With r2SCAN molecular dynamics, we obtain for the recoil ejection of C from the surface of (0001) surface of 4H-SiC with every top-layer Si capped by a single H (C held by 4 C-Si bonds to the surface, 2.10 Å below the outermost atom, knocked at 25° to the outward normal with a random open azimuth, 19.69 eV recoil, single trajectory, 0.98 nm² slab cell, 0 K) a m(C) within the atomic spheres at t = 35.49 fs of 0.98 μ_B, a m(C) within the atomic spheres at t = 47.46 fs of 1.06 μ_B, a m(C) within the atomic spheres at t = 60.97 fs of 1.07 μ_B and a m(C) within the atomic spheres at t = 77.66 fs of 1.05 μ_B.